{"compound": "cubic HfIn3N4 (hafnium indium nitride)", "space_group": "Pm-3m", "method": "LDA", "DOS near EF (about ±0.2 eV) [states/eV per atom]": 0.262}